Calculated properties

Q: What does HSE06+D3 give for a 2D sheet of Ga₂Te₅ [Cmc2₁, no. 36] (2 ML)?
A: The cleavage energy is 0.23 J/m2.

Q: What does rVV10 give for a sheet of Li2UBr6 [P-31c] (2 layers) (remark: not the ground state; doubtful)?
A: The cleavage energy is 0.25 J/m2.

Task: estimate the r2SCAN+D3(BJ) result for a sheet of InGaS3 [Cmc21] (1 layer).
Answer: cleavage energy 0.28 J/m2

Task: estimate the r2SCAN+D3(BJ) result for a sheet of CuAlTe2 [Pm] (1 layer).
Answer: cleavage energy 0.32 J/m2

Task: estimate the rVV10 result for a sheet of SnSbTe3 [P21/m] (2 layers).
Answer: cleavage energy 0.47 J/m2

Task: estimate the r2SCAN+D3(BJ) result for a 2D sheet of SSb₄Te₅ [C2/m, no. 12] (1-layer).
Answer: cleavage energy 0.32 J/m2

Task: estimate the rVV10 result for a 2D sheet of Se₆TiZr₂ [P3̄1m, no. 162] (2 ML).
Answer: cleavage energy 0.43 J/m2

Task: estimate the MACE-MPA-0+D3(BJ) (machine-learned potential) result for a 2D sheet of BrH₄P [P4/nmm, no. 129] (1-layer).
Answer: cleavage energy 0.75 J/m2

Q: What does rVV10 give for a 2D sheet of F₂OPt [Pca2₁, no. 29] (1-layer)?
A: The cleavage energy is 0.35 J/m2.

Q: What does r2SCAN+D3(BJ) give for a 2D sheet of orange HgI₂ [I4₁/amd, no. 141] (2 ML)?
A: The cleavage energy is 0.25 J/m2.

Task: estimate the MACE-MPA-0+D3(BJ) (machine-learned potential) result for a sheet of Hf2ZrS2Se4 [C2/m] (2 layers).
Answer: cleavage energy 0.45 J/m2

Q: What does LDA give for a 2D sheet of GeSbTe₃ [R3m, no. 160] (1-layer)?
A: The cleavage energy is 0.34 J/m2.